First-principles data

When Zr replacing Sr in cubic O3SrTi is calculated with DFT-HSE06, the nearest-neighbour Zr–O distance, charge state +2 is 2.03 Å and the Zr displacement from the ideal lattice site, charge state +2 is 0.75 Å.
We ran DFT-HSE06 on Zr replacing Ti in macedonite (O3PbTi) and found that its nearest-neighbour Zr–O distance, charge state 0 is 1.92 Å and its Zr displacement from the ideal lattice site, charge state 0 is 0.01 Å.
When Zr replacing Dy in bixbyite Dy2O3 (8a site, CN = 6 (O), d_avg = 2.28 Å) is calculated with DFT-HSE06, the nearest-neighbour Zr–O distance, charge state +1 is 2.12 Å, the Zr displacement from the ideal lattice site, charge state +1 is 0.00 Å, the nearest-neighbour Zr–O distance, charge state 0 is 2.15 Å, the Zr displacement from the ideal lattice site, charge state 0 is 0.17 Å, the nearest-neighbour Zr–O distance, charge state -1 is 2.12 Å and the Zr displacement from the ideal lattice site, charge state -1 is 0.31 Å.
We ran DFT-HSE06 on Zr replacing Ga in alpha-Ga2O3 (space group #167) and found that its nearest-neighbour Zr–O distance, charge state +1 is 2.00 Å and its Zr displacement from the ideal lattice site, charge state +1 is 0.05 Å.